{"formula": "MoAs2", "sg": "C2/m", "case": "(100) surface, 11.9 Å film", "xc": "DFT (r2SCAN)", "work function φ [eV]": 4.6}
{"formula": "hexagonal WC(11-20)", "sg": "P-6m2", "case": "10.2 Å thick film", "experiment": "WC (P-6m2): work function = 3.6 eV (Richardson constant 2.7 A/cm2K2)", "xc": "DFT (PBE)", "work function φ [eV]": 4.7}
{"formula": "orthorhombic ordered CrP₀.₅As₀.₅(100)", "sg": "Pmn2₁", "case": "6.2 Å thick film", "xc": "DFT (PBEsol)", "remark": "doubtful", "work function φ [eV]": 4.5}
{"formula": "TiCoCuAl", "sg": "Pmm2", "case": "(110) surface, 8.7 Å film", "xc": "DFT (PBEsol)", "work function φ [eV]": 4.5}
{"formula": "α-W(111)", "case": "4.6 Å thick film", "experiment": "work function = 4.4 eV (single crystal, (111) face, clean surface)", "xc": "DFT (PBE)", "remark": "doubtful", "work function φ [eV]": 4.0}
{"formula": "ZrSe₂", "case": "P at the Se position in a sheet, with 12.5% phosphorus", "xc": "DFT (r2SCAN)", "work function φ [eV]": 6.2}
{"formula": "tetragonal CuSnO₂", "sg": "P4mm", "case": "freestanding sheet, 4 layers thick", "xc": "PBEsol+D3(BJ)", "remark": "doubtful", "work function φ [eV]": 5.2}
{"formula": "TeSe", "sg": "P4/mmm", "case": "(110) surface, 17.2 Å film", "xc": "optB88-vdW", "work function φ [eV]": 5.0}
{"formula": "La2Sb", "sg": "I4/mmm", "case": "(100) surface, 7.0 Å film", "xc": "DFT (PBE)", "work function φ [eV]": 2.8}
{"formula": "monoclinic PtRuGeSi(001)", "sg": "P2₁", "case": "9.9 Å thick film", "xc": "DFT (r2SCAN)", "work function φ [eV]": 4.5}
{"formula": "orthorhombic VTiO₄(100)", "sg": "Cmmm", "case": "6.4 Å thick film", "xc": "DFT (PBEsol)", "work function φ [eV]": 5.5}
{"formula": "face-centered cubic Au(111)", "case": "18.8 Å thick film", "experiment": "work function = 5.31 eV (fcc, (111) face)", "xc": "DFT (PBE)", "work function φ [eV]": 5.1}